compound  system  theory  remark  result
H-terminated Si(100)-(2×1) (one H per dimer atom)  Cl atom (in Cl3Ga; bonded to Ga, and to Si of the surface) of reacted GaCl3 (inserted into a surface Si-Si bond), surface coverage 0.85 nm⁻²  r2SCAN+rVV10  other products may be lower  bond length d(Cl-Ga) 2.56 angstrom; d(Cl–Si_surf) 2.13 angstrom; height z (z = 0 at the top heavy atom of the adsorbate-free surface) 2.0 angstrom
InGaZnO4 (amorphous, 6.9 surface OH per nm²)  Cl atom (in Cl2Ga; bonded to Ga; one of 2 alike) of reacted GaCl3 (split into Cl2Ga (on O) and Cl (on Zn)), surface coverage 0.86 nm⁻²  r2SCAN+rVV10  one small patch, and a learned potential made the glass; the surface is metastable, as it has a lower form; other products may be lower  bond length d(Cl-Ga) 2.12 angstrom; height z (z = 0 at the top heavy atom of the adsorbate-free surface) 2.4 angstrom